DFT results

## Sc₂CuGa₃ intermetallic (#25)
r²SCAN+rVV10 results
crystal density: 5.97 g cm⁻³
energy relative to competing phases: 30 meV per atom
cohesive energy per atom: 4.22 eV/atom
density of states at the Fermi energy: 0.58 per eV per atom

## TaPd₁₂In₃ intermetallic (#123)
r2SCAN results
crystal density: 11.85 g cm⁻³
energy relative to competing phases: 7 meV per atom
cohesive energy per atom: 4.54 eV/atom
density of states at the Fermi energy: 0.34 per eV per atom